BiSn4Te5 (I4/m)
functional: r2SCAN+rVV10
mean atoms-in-molecules (AIM) charge on Bi: 0.54 e
mean atoms-in-molecules (AIM) charge on Sn: 0.66 e
mean atoms-in-molecules (AIM) charge on Te: -0.63 e

GaCr5S8 (Cm)
functional: r2SCAN meta-GGA
average volume per atom: 18 A^3/atom